Calculated properties

Within r2SCAN meta-GGA, CaN2 (space group Immm) is found to have a density of 2.73 g cm⁻³, an energy above the convex hull of competing phases of 15 meV atom⁻¹, a cohesive energy of 4.50 eV per atom and a Fermi-level density of states of 0.16 per eV per atom.